Calculated properties

crystal	symmetry	case	functional	remark	χ (semilocal DFT) [eV]	semilocal ionization energy [eV]
mercury phosphide (HgP2)	P63/mmc	(0001) facet	r²SCAN+rVV10	from the mean of two faces 0.3 eV apart	4.55	4.95
zinc indium aluminum oxide (ZnInAlO4)	Cmcm	(110) facet	DFT-r2SCAN	-	4.06	6.30
NaGeSiN3(001) slab	P21	-	r²SCAN+rVV10	-	0.81	4.80
Ba3AlO3NHF(111) slab	Cmce	-	r²SCAN+rVV10	about 0.9 eV less on a face of like energy	0.39	4.31
lanthanum yttrium oxide (LaY7O12)	C2/c	(011) facet	DFT-r2SCAN	-	1.34	5.98
scandium titanium oxide (Sc2TiO5)	Cmc21	(110) facet	DFT-r2SCAN	-	2.98	6.70
MgCd2ZnGe4N8(110) slab	P-4	-	r²SCAN+rVV10	from the mean of two faces 0.4 eV apart	4.07	6.07
MgB12C2	Imma	(101) surface	r²SCAN+rVV10	about 0.6 eV less on a face of like energy	3.54	5.92
rubidium potassium lithium oxide (RbKLi2O2)	Pcca	(010) facet	r²SCAN+rVV10	-	-1.63	1.60
ZnGaIO6	P321	(10-10) surface	r²SCAN+rVV10	about 1.3 eV less on a face of like energy; a learned potential puts a cut that couldn't be used 0.24 J/m² lower	7.15	8.92
tribarium tungstate (Ba3WO6)	Fm-3m	(110) facet	r²SCAN+rVV10	the crystal distorts in a learned potential	2.21	5.34
Zr2VW2ReO16(11-1) slab	Pm	-	r²SCAN+rVV10	a learned potential puts a cut that couldn't be used 0.26 J/m² lower	6.05	8.50